According to PBEsol on r2SCAN+rVV10 geometries, a Pca2_1 HfO$_2$ (001) slab in vacuum (6 cation layers) (polar c axis, 1×2 cell, 2 OH⁻ on the P+ face and 2 H⁺ on the P− face, 2 Dy_Hf + 1 V_O per 52 Å² cell, Dy in the outermost cation layer of the P+ face) (remark: not checked against measurements; includes a lasting rearrangement of the host; sensitive to the arrangement of H) has a change on doping in the vacuum-level step (polarization's positive face minus polarization's negative face) of 0.05 eV.

At the CCSD(T)//ωB97M-V level, the gas-phase reaction PH2Cl → PH + HCl (remark: not checked against measurements; the products need a change of spin) shows an activation enthalpy at 298 K (one step) of 285.2 kJ/mol.

According to rev-vdW-DF2, the band of the bend of OH bonded to Si (mixed with the Si-O stretch of OH bonded to Si; motion of the slab's own bonds; 2 modes per cell) at the reacting site after the step O-Hf(C5H5)(NMe2)2* → O-HfH(C5H5)(NMe2)* + MeN=CH2 (earlier: HfCp(NMe2)3 binds at O-H and loses NMe2 as HNMe2) on α-cristobalite SiO2(101) with 4.9 single silanols per nm² (1.6 nm² cell) (remark: such values missed their lab check in r2SCAN+rVV10; the product may have lower forms) has a harmonic wavenumber (intensity-weighted mean) of 976 cm-1.

According to CCSD(T)//ωB97X-D3(BJ), the gas-phase ion-pair formation e⁻ + HCOCl → HCO⁺ + Cl⁻ + e⁻ (remark: not checked against measurements) has a thermochemical threshold energy at 0 K of 8.08 eV.

At the PBEsol ΔSCF on r2SCAN+rVV10 geometries level, an O atom (bonded to C, and to 2 Mo of the surface; one of 2 alike) of intact adsorbed tricarbonyl(2,3-dimethylbutadiene)ruthenium on bare Mo(110) surface (adsorbed at a surface density of 0.89 × 10¹⁴ per cm²) (remark: its lab check passed, but had no case like this; at best metastable, as a reacted form is lower) shows a core-level O 1s binding energy (from the Fermi level, calibrated to one measured line) of 531.54 eV.

According to BEEF-vdW on rev-vdW-DF2 geometries, an ordered monolayer of the thiol C11H22S (R-SH → RS* + H*, R = undec-10-enyl, H* on a surface anion) on pristine α-Al$_2$O$_3$(0001) (molecular coverage 2.56 nm⁻², 1 per periodic cell) (remark: this kind of calculation missed its lab check; such changes were mostly too negative) has a change in work function on coating (the step in the vacuum level, with no band bending) of 0.77 eV.

At the r2SCAN level, a Zn atom (bonded to 4 O; 3.71 Å from the defect) at interstitial H (charge -1; as a hydroxyl; nearest metals Zn at 2.1 Å, Ga at 2.4 Å, In at 2.5 Å, Zn at 2.6 Å and Zn at 2.7 Å) in amorphous InGaZnO$_4$ (remark: not checked against measurements; a learned potential made the glass; metals trap two of the electrons, and in HSE06 such forms are almost never as stable as charge +1; includes a lasting rearrangement of the glass; without the cell's charged background, about 0.2 eV higher per unit of positive charge; with the core hole its sign may differ) shows an initial-state Zn 1s binding-energy shift (relative to its element's mean in the defect-free film) of 0.64 eV and an initial-state Zn 1s binding-energy shift (relative to the same atom without the defect) of 0.80 eV.

At the ωB97X-D3(BJ) level, gaseous Zr(NH2)2(NMe2) (name: diamido(dimethylamido)zirconium) shows a Hirshfeld charge on the Zr atom of 0.54 e, a Hirshfeld charge on each amido ligand of -0.20 e, a Hirshfeld charge on the dimethylamido ligand of -0.13 e, a Hirshfeld spin population on the Zr atom of 0.95, a Hirshfeld spin population on each amido ligand of 0.01 and a Hirshfeld spin population on the dimethylamido ligand of 0.02.

According to ωB97M-V//ωB97X-D3(BJ), the gas-phase dissociative electron attachment e⁻ + ScCl3(NCMe) → ScCl2(NCMe)⁻ (rearranged) + Cl (NCMe: acetonitrile) (remark: not checked against measurements) has a thermochemical threshold energy at 0 K of 1.54 eV.

According to DD-PBE0 on HSE06 geometries, the (V$_{\mathrm{N}}$–V$_{\mathrm{B}}$) defect complex in c-boron nitride (charge +2, spin 1, about C3v symmetry, nucleus: N with 4 B at 1.56 to 1.58 Å, 2.47 Å from the atom with the most spin, mean of 3 alike) has an isotropic ¹⁴N hyperfine coupling a of 2.75 MHz, an axial ¹⁴N hyperfine coupling b (A∥ = a + 2b) of 1.06 MHz, a quadrupole coupling eQVzz/h of ¹⁴N of 0.16 MHz and a net spin on the atom (in its Voronoi cell) of 0.032 electrons.

At the binary-encounter-Bethe (BEB) theory on Hartree-Fock orbitals with an ωB97M-V threshold level, gaseous Sn(OH)2 (name: dihydroxotin) (remark: not checked against measurements) shows a total electron-impact ionization cross section at 70 eV of 7.15 Å², a total electron-impact ionization cross section at 100 eV of 7.05 Å², a total electron-impact ionization cross section at 200 eV of 5.73 Å², a total electron-impact ionization cross section at 500 eV of 3.44 Å² and a total electron-impact ionization cross section at 1000 eV of 2.10 Å².

At the r2SCAN+rVV10 level, Hf(NMe2)4 adsorbed on bare rutile TiO2(110) (undissociated, 0.87 molecules/nm²) (remark: partly dissociated, with a bond stretched by over 18%; the gap nearly closes, so it's sensitive to the cell and method; at best metastable, as a reacted form is lower in r2SCAN+rVV10) shows a net Bader charge on the adsorbate of 0.45 e and a vacuum level shift on adsorption of -0.95 eV.

At the LDA level, wurtzite-type AlN with scandium substituted on 8.33% of the cation sites (0 GPa, Al$_{44}$Sc$_4$N$_{48}$ quasirandom supercell, single configuration, one polar domain) shows a piezoelectric constant e33 of 1.90 C/m², a piezoelectric constant e31 of -0.71 C/m², a piezoelectric constant e15 of -0.34 C/m² and a piezoelectric constant e31,f of a clamped film of -1.45 C/m².

According to optB88-vdW//rev-vdW-DF2, H$_2$ adspecies on the Al termination of RuAl(100) (remark: the same calculation in rev-vdW-DF2 missed its lab check on binding energies) has a harmonic free energy of adsorption at 10 Pa (200 °C) of 0.65 eV, a harmonic free energy of adsorption at 10 Pa (300 °C) of 0.78 eV and a harmonic free energy of adsorption at 10 Pa (400 °C) of 0.91 eV.

According to r2SCAN + SOC, hexagonal Re$_3$N (P-6m2) (remark: not checked against measurements) has a Fermi surface area summed over both spins of 35.4 Å⁻², a mean Fermi velocity of 6.49 ×10⁵ m/s and a density of states at the Fermi level of 0.434 states/(eV atom).

At the r2SCAN+rVV10 level, the reaction Si-H + HBr → Si-Br + H2 of one molecule with one Si-H bond in amorphous SiCN:H dielectric whose H atomic fraction is 39% (represented by Si$_{36}$N$_{22}$C$_{28}$H$_{54}$) (cleavage of one 1.5 Å bond chosen for a low-lying transition state, between an attacked Si bonded to 1 H, 2 N and 1 C and a leaving H bonded to 1 Si) (remark: this method missed its lab check on reaction energies; the glass is a bond-switching model) shows a reaction energy (from the free gas and the empty glass, with the by-product removed to the gas, negative if favourable) of -1.08 eV.